Crystal & Space group & Method & Remark & ΔH$_{mix}$ relative to YTaW$_4$ (F$\bar{4}$3m) and YTaMo$_4$ (F$\bar{4}$3m) [meV/atom] \\
\hline
orthorhombic W$_2$Mo$_2$TaY & Imm2 & DFT-LDA & doubtful: it includes the strain energy of another functional's geometry & 2.319 \\